When a neutral Ga-on-Sb antisite (next to 6 Ga) in In2Ga2PSb3 (R-3m) (32-atom cell) is calculated with vdW-DF2, the density of states within about 0.4 eV of the Fermi level is 0.479 states/eV per atom.
We ran MS0 on As substituting for N (6-fold site) in hexagonal SrHf3N4 (strontium hafnium nitride) (P63/mmc, No. 194) (1 out of 24) and found that its density of states within about 0.4 eV of the Fermi level is 0.221 states/eV per atom.
When triclinic Sr3Ga8 intermetallic (P-1, No. 2) is calculated with v2-sregTM, the density of states within about 0.4 eV of the Fermi level is 0.386 states/eV per atom.
When NbPt2S3Te3 (Cm) is calculated with vdW-DF2, the density of states within about 0.4 eV of the Fermi level is 0.538 states/eV per atom.
We ran DFT-HSE06 on Zn substituting for Si in cubic TiMnRuSi (titanium manganese ruthenium silicide) (F-43m, No. 216) (1 out of 8) and found that its density of states within about 0.4 eV of the Fermi level is 0.225 states/eV per atom, its spin polarisation near the Fermi level is -54.88 %, its net spin moment of the cell is 9.992 μB and its largest spin moment on one atom is 3.413 μB.
When a neutral missing Pt atom (next to 4 Pt and 8 Ti) in orthorhombic Ti5Pt3 intermetallic (Cmmm, No. 65) (periodic cell with 32 atoms) is calculated with DFT-r2SCAN, the density of states within about 0.4 eV of the Fermi level is 1.251 states/eV per atom.
We ran DFT-r2SCAN on Bi substituting for Sb in Ni6SiSb (P4/mmm) (1 in 4) and found that its density of states within about 0.4 eV of the Fermi level is 0.641 states/eV per atom.
We ran r2SCAN+D3(BJ)-ATM on neutral H at an interstitial site in orthorhombic VAu4 intermetallic (Fmmm, No. 69) (periodic cell with 30 atoms) and found that its density of states within about 0.4 eV of the Fermi level is 0.424 states/eV per atom, its spin polarisation near the Fermi level is -0.47 %, its net spin moment of the cell is 0.117 μB and its largest spin moment on one atom is 2.074 μB.
When Sn substituting for Si (9-fold site) in hexagonal ScRuSi (1 out of 9) is calculated with r2SCAN+SOC, the density of states within about 0.4 eV of the Fermi level is 0.285 states/eV per atom.
When tetragonal VMoNi12Ga2 intermetallic (I4/mmm, No. 139) is calculated with DFT-PBEsol, the density of states within about 0.4 eV of the Fermi level is 0.762 states/eV per atom.
We ran AM05 on Pt substituting for Ni (next to 4 Cu and 8 Ni) in Co3Ni4Cu (P4mm) (25% Pt) and found that its density of states within about 0.4 eV of the Fermi level is 1.211 states/eV per atom, its spin polarisation near the Fermi level is -56.26 %, its net spin moment of the cell is 6.821 μB and its largest spin moment on one atom is 1.686 μB.
We ran BEEF-vdW on orthorhombic V3RhPt4 intermetallic (Amm2, No. 38) and found that its density of states within about 0.4 eV of the Fermi level is 1.041 states/eV per atom.